{"compound": "tetragonal S5Se3", "space_group": "I4/mmm", "method": "GGA-PBE", "remark": "doubtful: the cell and its end members may not have kept one structure", "mixing enthalpy (reference states: S and Se, both in space group Cmmm) [meV/atom]": 7.373}